{"compound": "SrPd5Ge2", "space_group": "Immm", "method": "r2SCAN", "shear modulus [GPa]": 43, "Young's modulus [GPa]": 114}
{"compound": "chalcopyrite ZnSiAs2", "system": "temperature: 300, mass of: Zn, mass: 112.4", "method": "Boltzmann equation in r²SCAN+rVV10, with Zn's mass set to 112.4", "mean lattice thermal conductivity at 300 K by the Boltzmann equation in r2SCAN, with one element's mass changed [W/(m K)]": 14.47, "lattice thermal conductivity in its best direction at 300 K by the Boltzmann equation in r2SCAN, with one element's mass changed [W/(m K)]": 14.69, "lattice thermal conductivity in its worst direction at 300 K by the Boltzmann equation in r2SCAN, with one element's mass changed [W/(m K)]": 14.02, "ratio of the best direction's lattice thermal conductivity to the worst's at 300 K by the Boltzmann equation in r2SCAN, with one element's mass changed": 1.05, "mean lattice thermal conductivity with one isotope of each element at 300 K by the Boltzmann equation in r2SCAN, with one element's mass changed [W/(m K)]": 15.14, "mean width of the phonons, as a share of their frequency, at 300 K by the Boltzmann equation in r2SCAN, with one element's mass changed [%]": 0.58}
{"compound": "Cu2CdSiS4", "space_group": "I-42m", "method": "r²SCANh", "electronic permittivity": 6.20, "lowest optical vibration at Γ [cm⁻¹]": 62, "highest vibration at Γ, with the longitudinal shift [cm⁻¹]": 546}
{"compound": "BaSr4O5", "space_group": "C2/m", "method": "r²SCAN+rVV10", "volume [Å³/atom]": 18}
{"compound": "Pb3Ti2O7", "space_group": "I4/mmm", "method": "r2SCAN", "volume [Å³/atom]": 13}
{"compound": "Ga2SeS", "space_group": "P-3m1", "method": "HSE06 with spin-orbit coupling where it matters, averaged at 300 K, over all directions", "mean hole mass in HSE06 [mₑ]": 0.47}
{"compound": "Sc3MgIr2", "space_group": "P4/mmm", "method": "r2SCAN", "plasma energy in r2SCAN [eV]": 3.99, "phonon-limited resistivity at 77 K by Ziman's formula in r2SCAN [μΩ cm]": 2.39, "Drude lifetime of the electrons at 300 K in r2SCAN [fs]": 18.1, "rise of the phonon-limited resistivity with temperature at 300 K [% per K]": 0.370, "ratio of the highest to the lowest resistivity by direction in r2SCAN": 1.22, "phonon-limited resistivity at 300 K along the best direction in r2SCAN [μΩ cm]": 14.94}
{"compound": "Sr2Zn3(PO4)2(TeO3)2", "space_group": "P2_1/c", "method": "r²SCANh", "computed least direct gap [eV]": 5.42, "density [g/cm³]": 4.86, "energy above competing phases [meV/atom]": -11}
{"compound": "Hf9W4Co", "space_group": "P63/mmc", "method": "r2SCAN", "shear modulus [GPa]": 60, "Young's modulus [GPa]": 160}
{"compound": "RhTe6Cl3", "space_group": "R-3c", "method": "HSE06+D3", "computed least direct gap [eV]": 1.75, "density [g/cm³]": 5.95, "energy above competing phases [meV/atom]": 1}
{"compound": "HfTiN2", "space_group": "P63/mmc", "system": "spin-orbit: if heavy", "method": "the bands' velocities (r²SCAN, with PBEsol's spin-orbit correction)", "plasma energy in r2SCAN, with any correction for spin-orbit coupling [eV]": 3.34}
{"compound": "CeOBr2", "space_group": "P63/mmc", "method": "strained cells' levels (r²SCAN, without spin-orbit coupling)", "electrons' deformation potential [eV]": 2.0}